First-principles data

Task: estimate the r²SCAN+rVV10 result for orthorhombic BiInO3(110) on a cubic BaSnO3(100) substrate.
Answer: work of interfacial separation 1.30 J/m^2, minimum interfacial distance 2.00 angstrom and interfacial dipole 0.264 eV

Q: What does r²SCAN+rVV10 give for cubic LaZn(110) on a cubic RuSi(110) substrate (remark: this method failed a lab check: work of separation)?
A: The work of interfacial separation is 3.16 J/m^2.

Task: estimate the r²SCAN+rVV10 result for tetragonal TaO2(100) on a rhombohedral MgCN2(01-12) substrate, fit 2 (remark: this method failed a lab check: work of separation).
Answer: work of interfacial separation 0.788 J/m^2

Task: estimate the r²SCAN+rVV10 result for hexagonal TiSe(10-10) on a fluorite CaF2(111) substrate (remark: this method failed a lab check: work of separation).
Answer: work of interfacial separation 0.536 J/m^2

Task: estimate the r²SCAN+rVV10 result for rhombohedral Ba3Nb2O8(0001) on a rhombohedral Cs2O(0001) substrate.
Answer: work of interfacial separation 0.444 J/m^2, minimum interfacial distance 2.49 angstrom and interfacial dipole 0.884 eV

Task: estimate the r²SCAN+rVV10 result for hcp Er(0001) on a cubic CdTe(110) substrate (remark: this method failed a lab check: work of separation).
Answer: work of interfacial separation 1.84 J/m^2

Q: What does r²SCAN+rVV10 give for ferroelectric orthorhombic ZrO2(100) on an orthorhombic Ag2BaSnS4(001) substrate?
A: The work of interfacial separation is 0.647 J/m^2, the minimum interfacial distance is 2.37 angstrom and the interfacial dipole is 0.0836 eV.

Task: estimate the r²SCAN+rVV10 result for cubic CeO2(110) on a cubic GaP(110) substrate.
Answer: work of interfacial separation 1.47 J/m^2, minimum interfacial distance 1.91 angstrom and interfacial dipole -2.20 eV

Task: estimate the r²SCAN+rVV10 result for P-3m1 ZrTe2(0001) on P-3m1 La2O3(0001) (remark: this method failed a lab check: work of separation).
Answer: work of interfacial separation 0.425 J/m^2

Task: estimate the r²SCAN+rVV10 result for cubic Ir(111) on a tetragonal CuAl2(110) substrate.
Answer: work of interfacial separation 5.30 J/m^2, minimum interfacial distance 2.47 angstrom and contact potential across the interface 1.05 eV

Task: estimate the r²SCAN+rVV10 result for P6/mmm YSi2(11-20) on Pnma ZrPtGe(001).
Answer: work of interfacial separation 2.76 J/m^2, minimum interfacial distance 2.30 angstrom and contact potential across the interface -0.959 eV

Task: estimate the r²SCAN+rVV10 result for Pbcn W2C(101) on R3m InSe(0001) (remark: this method failed a lab check: work of separation).
Answer: work of interfacial separation 1.70 J/m^2

Q: What does r²SCAN+rVV10 give for fcc Al(100) on a cubic MgSe(100) substrate (remark: this method failed a lab check: work of separation)?
A: The work of interfacial separation is 0.449 J/m^2.

Q: What does r²SCAN+rVV10 give for P2/c InTaO4(110) on R-3 MnTiO3(10-14)?
A: The work of interfacial separation is 1.75 J/m^2, the minimum interfacial distance is 2.01 angstrom and the interfacial dipole is 0.378 eV.

Task: estimate the r²SCAN+rVV10 result for cubic HfO2(111) on a zircon-type TaBO4(100) substrate.
Answer: work of interfacial separation 1.97 J/m^2, minimum interfacial distance 1.94 angstrom and interfacial dipole -0.914 eV

Task: estimate the r²SCAN+rVV10 result for trigonal Mg3Nb6O11(01-12) on a tetragonal Ba2ZrO4(110) substrate.
Answer: work of interfacial separation 1.56 J/m^2, minimum interfacial distance 2.05 angstrom and interfacial dipole 1.04 eV

Q: What does r²SCAN+rVV10 give for a stack of two ScAgP2Se6 monolayers (remark: this method failed a lab check: work of separation)?
A: The interlayer separation energy is 0.256 J/m^2.

Task: estimate the r²SCAN+rVV10 result for tetragonal InGaSb2(100) [zincblende (110)] on a SiC(110) (F-43m) substrate.
Answer: work of interfacial separation 1.75 J/m^2, minimum interfacial distance 2.04 angstrom and interfacial dipole -0.709 eV

Task: estimate the r²SCAN+rVV10 result for antiperovskite Ti3AlN(100) on a rhombohedral RbErS2(0001) substrate, fit 2 (remark: this method failed a lab check: work of separation).
Answer: work of interfacial separation 0.281 J/m^2

Q: What does r²SCAN+rVV10 give for tetragonal ZrO2(001) on a scheelite-type ZrGeO4(001) substrate?
A: The work of interfacial separation is 2.90 J/m^2, the minimum interfacial distance is 2.15 angstrom and the interfacial dipole is 0.402 eV.

Task: estimate the r²SCAN+rVV10 result for cubic YB12(111) on a fcc Au(111) substrate.
Answer: work of interfacial separation 2.62 J/m^2, minimum interfacial distance 2.18 angstrom and contact potential across the interface -0.482 eV

Task: estimate the r²SCAN+rVV10 result for tetragonal Ba2ZrO4(001) on a tetragonal ZrO2(001) substrate.
Answer: work of interfacial separation 0.371 J/m^2, minimum interfacial distance 2.89 angstrom and interfacial dipole -0.687 eV

Task: estimate the r²SCAN+rVV10 result for Fm-3m NbN(100) on Pnma AlO2H(100), fit 2 (remark: this method failed a lab check: work of separation).
Answer: work of interfacial separation 0.815 J/m^2

Task: estimate the r²SCAN+rVV10 result for hexagonal WSe2(0001) on an antifluorite Li2O(111) substrate.
Answer: work of interfacial separation 0.361 J/m^2, minimum interfacial distance 3.11 angstrom and interfacial dipole 0.534 eV

Q: What does r²SCAN+rVV10 give for cubic VN(100) on a trigonal ZrTe2(0001) substrate?
A: The work of interfacial separation is 0.625 J/m^2, the minimum interfacial distance is 2.98 angstrom and the contact potential across the interface is -1.24 eV.

Q: What does r²SCAN+rVV10 give for tetragonal Y2BiO2(101) on a trigonal Tm2O2S(01-11) substrate (remark: this method failed a lab check: work of separation)?
A: The work of interfacial separation is 1.42 J/m^2.

Q: What does r²SCAN+rVV10 give for tetragonal NaMgAs(001) on a cubic ZnFe2O4(100) substrate?
A: The work of interfacial separation is 1.45 J/m^2, the minimum interfacial distance is 2.19 angstrom and the interfacial dipole is -3.17 eV.

Q: What does r²SCAN+rVV10 give for Pn-3m Cu2O(111) on Fd-3m Mg2GeO4(111)?
A: The work of interfacial separation is 2.13 J/m^2, the minimum interfacial distance is 1.80 angstrom and the interfacial dipole is -1.15 eV.

Task: estimate the r²SCAN+rVV10 result for orthorhombic FeSe2(010) on a rhombohedral CaPdF6(11-20) substrate.
Answer: work of interfacial separation 1.52 J/m^2, minimum interfacial distance 1.89 angstrom and interfacial dipole -2.23 eV

Q: What does r²SCAN+rVV10 give for tetragonal W5Si3(101) on a cubic HoTl(111) substrate?
A: The work of interfacial separation is 3.25 J/m^2, the minimum interfacial distance is 2.67 angstrom and the contact potential across the interface is 1.77 eV.

Task: estimate the r²SCAN+rVV10 result for orthorhombic BaSiO3(001) on a hexagonal MoSe2(0001) substrate.
Answer: work of interfacial separation 0.323 J/m^2, minimum interfacial distance 3.04 angstrom and interfacial dipole -0.420 eV

Task: estimate the r²SCAN+rVV10 result for monoclinic Li3TaO4(001) on an orthorhombic La4O4Se3(100) substrate.
Answer: work of interfacial separation 0.706 J/m^2, minimum interfacial distance 2.00 angstrom and interfacial dipole 0.271 eV